{"formula": "Ru(Se2O5)(SeO4)", "sg": "Cc", "xc": "DFT-r2SCAN", "volume per atom [Å³ per atom]": 15}
{"formula": "YVGe3", "sg": "P63/mmc", "xc": "DFT-r2SCAN", "volume per atom [Å³ per atom]": 19}